DFT results

Ga2In2AsSb3 in R3m | LAK | density of states within about 0.2 eV of the Fermi level 0.048 states/eV per atom